First-principles data

Task: estimate the r²SCAN-D4/SMD//B3LYP-D4 result for aqueous Si–N hydrolysis (cluster: Si(NH2)3-N(CH3)SiH3, model for: SiCN, reagent: H2O, assisting species: H3PO4) (3 further explicit waters, etchant at 1 mol/L, associative path) (remark: this method missed its lab check).
Answer: Gibbs energy of the eighth intermediate relative to the separated reactants (adduct, 25 °C) -52.3 kJ/mol and ΔG_PC relative to isolated reactants (T = 25 °C) -108.0 kJ mol⁻¹

Task: estimate the LC-ωPBE-D3(BJ)/SMD//B3LYP-D4 result for the aqueous cleavage of the Ge-O bond of Ge(GeH3)3-OH (a cluster model of germanium) by HF2⁻ (3 further explicit waters, etchant at 1 mol/L, associative path) (remark: this method missed its lab check).
Answer: free energy of the pre-reaction complex with respect to the isolated reactants at 25 °C 20.9 kJ mol⁻¹, first transition-state Gibbs energy referenced to infinitely separated reactants (germanium–fluorine bond formation and 2 hydrogen transfers, 25 °C) 52.5 kJ mol⁻¹, ΔG for forming the first intermediate, an adduct, from the separate reactants at 25 °C 30.6 kJ mol⁻¹, Gibbs free energy of the second transition state (H transfer) relative to the separated reactants at 25 °C 44.1 kJ mol⁻¹, second-intermediate free energy referenced to the free reactants (adduct, 25 °C) 43.7 kJ mol⁻¹ and Gibbs free energy at 25 °C of the 3rd activated complex (Ge-O bond scission plus 2 hydrogen transfers) minus that of the isolated reactants 56.7 kJ mol⁻¹

Q: What does harmonic transition-state theory on RPBE//rev-vdW-DF2 give for *CH3CHCH2 → *CH2CHCH2 + *H on NiSi2(111) (Si-terminated)?
A: The log10(k_1/s⁻¹), forward step, T = 200 °C is 5.9, the log10(k_1/s⁻¹), forward step, T = 300 °C is 7.3, the log10(k_1/s⁻¹), forward step, T = 400 °C is 8.2, the base-10 logarithm of the per-site reverse rate constant in s⁻¹ at 300 °C and unit coverages is 9.3 and the log10 of the reaction probability per incident gas molecule at 300 °C is -8.3.

Task: estimate the r²SCAN + T-matrix and Boltzmann transport result for Zr replacing C in 3C-SiC [No. 216] (neutral, Zr relaxed off the site, like an interstitial beside a vacancy) (remark: this method missed its lab check; may not be converged in the phonon mesh).
Answer: lattice thermal conductivity κ_L (300 K, 1e17 defects/cm³) 501 W/m-K, lattice thermal conductivity at 300 K for a defect concentration of 1 × 10¹⁸ cm⁻³ 470 W/m-K, lattice thermal conductivity at 300 K for a defect concentration of 1 × 10¹⁹ cm⁻³ 337 W/m-K and lattice contribution to the thermal conductivity at 300 K with 1 × 10²⁰ defects per cm³ 143 W/m-K